At the DFT-r2SCAN level, the Cd$_{\mathrm{Al}}$ defect in hexagonal close-packed Al (1 out of 48) (remark: doubtful) shows an electronic DOS in a window of about ±0.4 eV centered on the Fermi energy of 0.348 states/eV per atom. At the DFT-PBE level, Ba$_2$O$_6$SbV (Pm) shows a calculated band gap of 0.00 eV. According to PBE+D3(BJ), hexagonal GeO$_2$(0001) (7.6 Å thin film) has a surface energy per unit area of 1.10 J/m2. According to DFT-r2SCAN, alpha-MoSi$_2$ (remark: doubtful: it includes the strain energy of another functional's geometry) has a formation energy from the elements of -0.46 eV/atom. Experiment gives it a formation enthalpy of -131.9 kJ/mol, or -0.4557 eV/atom (298 K). At the DFT-PBEsol level, Al$_2$GaInTe$_4$ (I222) shows a volume per atom of 27.4 A^3/atom. According to AM05, the (11-20) surface of CuPt-ordered InAlP2 (R3m) (4.0 Å film) has an electron affinity (EA) of 3.48 eV. According to revPBE+D3(BJ), the (001) surface of CsGaS2-mC16 (C2/c) (11.0 Å film) (remark: doubtful: it includes the strain energy of another functional's geometry) has a surface energy per unit area of 0.55 J/m2. According to PET-OMat-S (machine-learned potential), ThCr2Si2-type As$_2$BaNi$_2$(100) (12.2 Å thin film) has a surface energy per unit area of 0.57 J/m2. According to DFT-PBE, GeHf$_2$O$_8$Si (C222) has a ρ$_{calc}$ of 6.730 g/cm^3, an avg. NN distance r$_{NN}$ of 1.878 Å, a cell parameter a of 5.377 Å, a lattice constant b of 9.989 Å, a unit-cell parameter c of 5.381 Å and a mean separation ⟨d⟩ between germanium and its 6 closest neighbors of 1.948 Å. According to PBE+D3(BJ), SbVN2Cl2 (R3m) has a cell parameter a of 3.494 Å, a unit-cell parameter c of 27.63 Å, a ρ$_{calc}$ of 4.632 g/cm^3, an avg. NN distance r$_{NN}$ of 2.244 Å and an average interlayer spacing of 9.211 Å. At the PET-OMat-S (machine-learned potential) level, CoCuGeSi (Pmc2$_1$) shows a K$_0$ of 134 GPa. At the DFT-PBE level, tetragonal MoNiO$_6$Sr$_2$(100) (8.4 Å thin film) (remark: not the ground state) shows a surface energy per unit area of 0.89 J/m2. At the PBEsol+D3(BJ) level, the V$_{\mathrm{Te}}^{0}$ defect (6-fold site) in Bi$_2$Te$_3$ (R$\bar{3}$m) (35-atom supercell at -2.25% (0001) epitaxial strain) (remark: doubtful: the step to a band edge, which was taken from another method's bands, may not hold here) shows a calculated gap between the highest occupied and lowest unoccupied levels of 0.000 eV. According to DFT (LDA), Hf$_2$N$_6$W$_3$Zr (P3) (remark: doubtful: it includes the strain energy of another functional's geometry) has a formation energy from the elements of -1.44 eV/atom. According to DFT-PBEsol, the In$_{\mathrm{Au}}$ defect in AuSi$_3$Sr (I4mm) (1 out of 5) has an energy of substitution of 1.68 eV. According to DFT-PBE, TaNbP2 (Cm) has a K$_0$ of 197 GPa. According to DFT-PBE, HfN$_2$Zr(11$\bar{2}$0) (P$\bar{6}$m2) (7.9 Å thin film) has an electronic DOS in a window of about ±0.2 eV centered on the Fermi energy of 0.526 states/eV per atom. At the vdW-DF-cx level, the H$_{\mathrm{i}}^{0}$ defect in Mo$_4$P$_6$TaW (Pmm2) (24-atom host supercell) shows an electronic DOS in a window of about ±0.4 eV centered on the Fermi energy of 0.391 states/eV per atom. At the TPSS level, the V$_{\mathrm{Fe}}^{0}$ defect in Br$_3$Fe (R$\bar{3}$) (32-atom host supercell) (remark: doubtful: the moment doesn't fit the electron count, so bands are partly filled on this k-mesh) shows a total spin moment per cell of 2.584 μ_B and a maximum atom-resolved spin moment of 3.651 μ_B. According to DFT-r2SCAN, HgP4 (P21/c) has a cell parameter a of 5.506 Å, a lattice constant b of 5.258 Å, a unit-cell parameter c of 7.833 Å, a ρ$_{calc}$ of 4.960 g/cm^3, an avg. NN distance r$_{NN}$ of 2.244 Å and a conventional unit cell angle β of 106.6 degrees. According to DFT-PBE, B$_2$ScTa (Pmn2$_1$) has an electronic DOS in a window of about ±0.2 eV centered on the Fermi energy of 0.511 states/eV per atom. According to mBJ, the Ga$_{\mathrm{Ge}}$ defect in GeLi$_2$PbS$_4$ (I$\bar{4}$2m) (1 out of 4) has a calculated widest band gap in the vicinity of the Fermi level of 2.985 eV and a calculated gap between the highest occupied and lowest unoccupied levels of 0.000 eV. Experimentally, undoped GeLi2PbS4 (tetragonal, I-42m) has a band gap of 2.41 eV. At the HSEsol level, F$_2$Pb(001) (P2$_1$2$_1$2$_1$) (4.0 Å thin film) shows an ionization potential of 7.48 eV. According to PBE+D3(BJ), In2Al2AsSb3 (Amm2) has a volume per atom of 30.4 A^3/atom.